DD-PBE0 on HSE06 geometries predicts that substitutional Pb on the Hf site in monoclinic HfO2 (spin-1/2 center with charge -1 and roughly C1 symmetry) (remark: this charge is never the stable one) has a net spin on all the Hf atoms of 0.04 electrons, a net spin on all the O atoms of 0.62 electrons and a net spin on all the Pb atoms of 0.34 electrons.

r²SCAN on HSE06 geometries predicts that the vacancy–Sr complex (V_O–Sr_Hf) in HfZrO4 [Pc] (polar orthorhombic, layer-by-layer Hf/Zr ordering on (001), defect charge -1, total spin 1/2, O site (nearest neighbors: 2 Hf + 1 Zr, avg. 2.11 Å), defect point group ≈ C1) has a net spin on all the Hf atoms of 0.17 electrons, a net spin on all the O atoms of 0.31 electrons, a net spin on all the Sr atoms of 0.15 electrons and a net spin on all the Zr atoms of 0.36 electrons.

hybrid DFT (HSE06) predicts that P on Si's site next to a vacancy of Si in HfSiO4 [I41/amd] (charge 0, spin 1/2, about C1 symmetry) has a net spin on all the Hf atoms of 0.00 electrons, a net spin on all the O atoms of 1.00 electrons, a net spin on all the P atoms of 0.00 electrons and a net spin on all the Si atoms of 0.00 electrons.